1. GaInMgO$_4$ in #74: PBEsol softest optical mode frequency at q = 0 (negative if unstable) 93.18 1/cm, orientationally averaged electronic relative permittivity ε$_r$,∞ 3.939, κ$_l$,avg (300 K) 15.18 W/mK, average lattice thermal conductivity of the isotopically pure crystal at 300 K 15.25 W/mK, isotropically averaged refractive index n(λ → ∞) 1.985
2. ordered Ti$_{0.5}$Zr$_{0.5}$SnP in #99: PBEsol softest optical mode frequency at q = 0 (negative if unstable) -50.66 1/cm
3. S$_5$TeZn$_6$ in #8, +1% uniaxial strain along [010]: PET-OMat-S (machine-learned potential) softest optical mode frequency at q = 0 (negative if unstable) 44.61 1/cm
4. BeO$_2$ in #205: r²SCAN+D3(BJ)-ATM softest optical mode frequency at q = 0 (negative if unstable) 360.8 1/cm, orientationally averaged electronic relative permittivity ε$_r$,∞ 3.542, isotropically averaged refractive index n(λ → ∞) 1.882, signed birefringence (n$_ε$ − n$_ω$) 0.000